When PbCdS2 (space group P3m1) is calculated with revPBE, the theoretical E_g (direct) is 1.991 eV.